compound; space group; system; method; remark; result; observed
(110) Al₅Co₄Ir surface; #123; 6.1 Å thick layer; HSE06; -; workfunction 4.7 eV; -
ordered BeZnS₁.₆Te₀.₄; #8; gold dopant on a zinc site (site 3 of 5), site fraction 1/10; RS-DDH; -; computed E_gap (HOMO-LUMO) 0.000 eV; -
FeBiO₃; #167; -; HSE06; -; magnetic moment per atom 1.0 μB/atom; FeBiO3 (perovskite): saturation moment per atom = 0.01 μB (in a saturating field, 5 K, weak ferromagnetism of canted antiferromagnet, epitaxial film, SQUID magnetometry)
Ga₇Ag₂Sr₃; #12; neutral vacancy on the silver sublattice, relative to the pure elements, supercell of 36 atoms; r2SCAN+D3(BJ); -; E_f 0.6 eV; -
GaPt₂Fe; #139; -; r²SCAN; -; ΔH_f -0.5 eV atom⁻¹; -
Sn₂Ag₄Se₅; #166; -; BLYP; -; computed bandgap energy 0.0 eV; -
ordered Hf₀.₅Zr₀.₅AuGe₂; #99; neutral gold antisite on the hafnium site, supercell size: 32 atoms; r2SCAN+SOC; -; average DOS within approximately ±0.4 eV of the Fermi level 0.382 states/eV per atom; -
Mo₃BaTe₃; #176; -; PET-MAD-S 1.6 (machine-learned potential); -; ΔH_f -0.7 eV atom⁻¹; -
Ni4GeSi; P4mm; Pt substituting for Ni (12-fold site), 1 in 16; r2SCAN+rVV10; doubtful: it includes the strain energy of another functional's geometry; substitution energy 0.3 eV; -
W₂Ta; #139; molybdenum dopant on a tungsten site, site fraction 1/18; PBEsol; -; average DOS within approximately ±0.4 eV of the Fermi level 0.416 states/eV per atom; -
WIr2In; P4/mmm; (110) surface, 16.1 Å film; HSE06; -; computed bandgap energy 0.0 eV; -
(010) Zn₆Cu₅Pd surface; #65; 17.2 Å thick layer; HISS; -; computed bandgap energy 0.0 eV; -